Computed values

Formula & Symmetry & Case & Theory & Remark & Result \\
\hline
Al$_2$CO & P$\bar{6}$m2, No. 187 & (11$\bar{2}$0)-oriented surface, thickness t = 8.6 Å & r²SCAN+rVV10 & - & theoretical VBM–CBM gap 2.7 eV \\
InGaScY$_3$N$_6$ & Cm, No. 8 & - & PBEsol & - & harmonic average of the effective mass of holes over crystal directions 0.393 m_e \\
AgAu & P$\bar{6}$m2, No. 187 & (11$\bar{2}$0)-oriented surface, thickness t = 4.4 Å & PBE & - & surface energy σ 0.9 J/m2 \\
Al$_4$Sr & I4/mmm, No. 139 & $\mathrm{Ge_{Al}}$ (4-fold site), site fraction 1/20 & PBEsol & - & unit-cell parameter a 4.446 Å; c-axis lattice parameter 11.05 Å; ⟨d$_{NN}$⟩ (dopant site, 4-fold coordination) 2.632 Å; volume change per atom 0.241 % \\
Al$_8$Fe$_4$Th & C2/m, No. 12 & neutral $\mathrm{V_{Al}}$ (10-fold site), 26-site supercell & PBEsol & doubtful: it relaxed to a cell whose proportions differ from the given one's by over 8% & D(E) averaged from about 0.4 eV below to about 0.4 eV above E$_F$ 0.679 states/eV per atom; spin polarisation near the Fermi level -27.73 %; net spin magnetisation per cell 11.13 Bohr magnetons; largest on-site spin moment 1.616 Bohr magnetons \\
ZnCdSnMgO$_4$ & Pmmm, No. 47 & - & PBEsol & - & incompressibility 141 GPa \\
Al$_4$CuRh & I422, No. 97 & - & vdW-DF2 & - & D(E) averaged from about 0.4 eV below to about 0.4 eV above E$_F$ 0.423 states/eV per atom \\
W2Mo & C2/m & (100) surface, 19.1 Å film & r2SCAN & - & theoretical VBM–CBM gap 0.0 eV \\
Nb$_4$CP$_3$ & P3m1, No. 156 & neutral $\mathrm{V_{Nb}}$ (site 7 of 8), 48-site supercell & r2SCAN & - & D(E) averaged from about 0.4 eV below to about 0.4 eV above E$_F$ 0.415 states/eV per atom \\
MoWO$_6$ & P4mm, No. 99 & $\mathrm{N_{O}}$ (next to 1 W), with 16.7% nitrogen & PBE & - & net spin magnetisation per cell 1 Bohr magnetons; largest on-site spin moment 0.439 Bohr magnetons \\
NbTaLi$_2$O$_6$ & R3, No. 146 & - & PBE & - & theoretical largest energy gap near the Fermi level 3.561 eV; theoretical occupied-unoccupied gap 3.561 eV \\
AlIn$_2$YO$_6$ & R3, No. 146 & - & PBE & doubtful: it includes the strain energy of another functional's geometry & E$_{form}$ -2.3 eV atom⁻¹ \\
WNbS$_2$Se$_2$ & Cm, No. 8 & 2D sheet, 1 layer thick & r2SCAN & - & D(E) averaged from about 0.2 eV below to about 0.2 eV above E$_F$ 0.483 states/eV per atom \\
Cu$_2$La & P6/mmm, No. 191 & (11$\bar{2}$0)-oriented surface, thickness t = 6.4 Å & PBEsol & - & D(E) averaged from about 0.2 eV below to about 0.2 eV above E$_F$ 0.903 states/eV per atom \\
Mo$_8$V$_2$Ge$_3$Si$_3$ & C2, No. 5 & neutral $\mathrm{v_{Mo}}$ (13-fold site), 32-atom supercell, referenced to the pure elements & LDA & doubtful: it includes the strain energy of another functional's geometry & E$_{form}$ 2.0 eV \\
In4Al3GaO12 & R3 & - & MACE-MPA-0 (machine-learned potential) & - & E$_{form}$ -2.2 eV atom⁻¹ \\